Calculated properties

Crystal	Symmetry	Theory	Result
In2MnNiO6	R3, #146	r2SCAN+U	theoretical min. direct gap 2.05 eV
NbSbS2	P63/mmc, #194	vdW-DF-cx	magnetization M 0.00 μ_B/atom